Computed values

* Pd segregant at the N-terminated Ru(0001)/TiN(111) coincidence interface, Γ = 1/1.01 atoms/nm², 16:13 interface supercell, twisted by 13.9°, TiN lattice strained 0.3% and 0.3%: RPBE (remark: not checked against measurements; an idealized interface, with no sites tried inside the TiN) solute binding energy at the most stable site relative to a substitutional site in bulk Ru, negative if bound -0.32 eV
* V at the symmetric [1-100] tilt grain boundary with (11-21) boundary plane in hcp Ru, solute on the Ru site 1.9 Å away from the interface plane, boundary area of 0.84 nm² per solute atom: r2SCAN meta-GGA (remark: this method missed its lab check) E_seg relative to a substitutional site in bulk Ru (negative if bound) -0.19 eV
* Pd at the coincidence interface of Ru(0001) with O-terminated α-quartz SiO2(0001), one solute atom per 0.82 nm², matched at 13:4 surface cells, rotated by 13.9°, SiO2 strained by -0.9% and -0.9%: r2SCAN meta-GGA (remark: not checked against measurements; an idealized interface, with no sites tried inside the SiO2) solute binding energy at the most stable site relative to a substitutional site in bulk Ru, negative if bound -0.82 eV